DFT results

Formula & Symmetry & Case & Method & Remark & Result \\
\hline
Si3N4 & - & S migration by the interstitial mechanism, β-phase, charge -2 & RPA+ on r2SCAN's orbitals & this method missed its lab check & migration barrier (along [0 0 1]) 0.09 eV \\
BaY2Si2O7F2 & P-1, no. 2 & F monovacancy, 2i site, fractional coordinates 0.35, 0.48, 0.07, growth regime where this defect forms most readily & r2SCAN with HSE06 band edges & further charges may be stable & formation energy with Fermi level at valence band top (charge +1) -3.79 eV; formation energy with Fermi level at valence band top (charge 0) 1.56 eV; formation energy with Fermi level at valence band top (charge -1) 7.70 eV \\
Tl2(IO3)3 & P-1, no. 2 & F on the O site, chemical potentials from equilibrium with the compound's decomposition products, position 2i, (x, y, z) = (0.32, 0.84, 0.33) & r2SCAN with HSE06 band edges & - & formation energy with Fermi level at valence band top (charge +1) -0.76 eV; formation energy with Fermi level at valence band top (charge -1) 3.48 eV \\
cubic double perovskite Sr2FeMoO6(111) slab & - & terminated by Fe over SrO3 & r2SCAN meta-GGA & - & work function 3.34 eV \\
anatase (TiO2) & - & Ti monovacancy next to F on the O site & r2SCAN meta-GGA & the host may rearrange around F_O–v_Ti(0) & metastable transition level above valence band (0/-1) 1.15 eV \\
ZnSe & - & Ti on the Zn site & r2SCAN with HSE06 band edges & - & unpaired electrons (charge +2) 0.00; unpaired electrons (charge +1) 1; unpaired electrons (charge 0) 2 \\
Y3ScO6 & R-3, no. 148 & Mg on the Y site & r2SCAN with HSE06 band edges & further charges may be stable & emission width at 300 K (electron capture at charge 0) 0.64 eV \\
CaZn3O4 & Cm & N on O's site, site 2a at 0.31 0 0.29 & HSE06 hybrid DFT & - & transition level above valence band (+3/+2) 0.96 eV; transition level below conduction band (+3/+2) 2.06 eV; transition level above valence band (+2/0) 1.04 eV; transition level below conduction band (+2/0) 1.98 eV; transition level above valence band (0/-1) 1.64 eV; transition level below conduction band (0/-1) 1.38 eV \\
Ge2S3 & Pnma, no. 62 & S monovacancy, Wyckoff 4c, x = 0.27, y = 0.25, z = 0.71, in the chemical potential limit that most favors the defect & r2SCAN+rVV10 with HSE06 band edges & further charges may be stable & formation energy with Fermi level in mid gap 0.97 eV \\
orthorhombic SrRuO3 & - & isolated Te solute atom & r2SCAN meta-GGA & it replaces Ru; with a chemical potential of -1.27 eV for the replaced atom & heat of solution from its element -0.10 eV \\
Mg2CdTeSe2(100) slab & Cmc21, no. 36 & terminated by CdTe over MgSe, from the bulk band edges & HSE06 hybrid DFT & - & electron affinity 3.73 eV \\
AlAs & - & Cl migration by the interstitial mechanism, zinc-blende, charge +1 & RPA+ on HSE06's orbitals & not checked against measurements & migration barrier (in all three dimensions) 1.23 eV \\
AgMg2GaSe4(110) slab & I-42m, no. 121 & terminated by Se over 2 Mg, from the bulk band edges & r2SCAN+rVV10 & - & electron affinity 4.10 eV \\
Bi2FeO6 & P42/mnm & - & r2SCAN+U & - & volume 13.1 Å³ per atom \\
SnGe3(101) slab & P-4m2, no. 115 & terminated by SnGe over Ge & r2SCAN meta-GGA & - & work function 4.61 eV \\
Mg2Ag2In & C2/c & (001) surface, ending in Ag over Mg & r2SCAN meta-GGA & - & surface energy 0.90 J/m² \\
Sc(NH3)Br3(010) slab & P-1, no. 2 & terminated by Br over Br and H & r2SCAN+rVV10 & - & calculated gap at face 3.35 eV \\
Sc5WRu6(100) slab & Cmmm, no. 65 & terminated by Sc5WRu6 over Sc5WRu6 & r2SCAN meta-GGA & - & tensile surface stress averaged over directions 1.8 N/m \\
SnGe3Te4(100) slab & Pmn21, no. 31 & terminated by SnGeTe2 over Ge2Te2, from the bulk band edges & HSE06 hybrid DFT & - & electron affinity 3.52 eV \\
C2H5KN3O4PS & P-1 & neutral K vacancy, K-rich & r2SCAN+rVV10 & - & unrelaxed formation energy 5.55 eV; change of net moment 1 μB \\
CaVO3(01-18) slab & R-3c, no. 167 & terminated by O over CaVO & r2SCAN meta-GGA & - & work function 4.37 eV \\
RuNbO4(110) slab & I41md, no. 109 & terminated by 2 O over RuNb & r2SCAN meta-GGA & - & surface energy 1.38 J/m² \\
Ca2VO4(201) slab & Pbam, no. 55 & terminated by Ca over O & r2SCAN+U & - & surface energy 0.70 J/m² \\
LiPrO2 & P21/c, no. 14 & Mg on the Pr site, Δμ at the growth limit of lowest defect ΔHf & r2SCAN with HSE06 band edges & - & formation energy with Fermi level at valence band top (charge +1) 2.00 eV; formation energy with Fermi level at valence band top (charge 0) 2.49 eV; formation energy with Fermi level at valence band top (charge -1) 3.31 eV \\